Calculated properties

crystal, symmetry, method, ρ [g/cc], E_compound − E_competing phases [meV per atom], cohesive energy per atom [eV per atom], DOS at the Fermi level [per eV per atom]
Na2AuBi, P63/mmc, r2SCAN, 7.06, 43, 2.37, 0.05